1. epsilon-iron monosilicide: GW (G₀W₀@PBEsol) (remark: doubtful: the gap is so narrow that the bands may be crossed or inverted) calculated energy gap 0.13 eV [experiment: band gap = 0.06 eV (ε, B20)]
2. wurtzite cadmium sulfide: DFT-PBEsol bulk elastic modulus 61 GPa [experiment: bulk modulus = 59 GPa (hexagonal, 293 K, polycrystal average from single-crystal data)]
3. Sb8Te3Se9 [Pm], -1% uniaxial strain along [010]: PET-OMat-S+D3(BJ) (machine-learned potential) energy difference ΔE with respect to the unstrained lattice 0.398 meV/atom, uniaxial stress (tension positive) -0.477 GPa
4. Hg2SSe [P4/nmm, tetragonal], keeping the Pb2SSe lattice: DFT-PBEsol density of states N(E) averaged over approximately EF ± 0.2 eV 0.642 states/eV per atom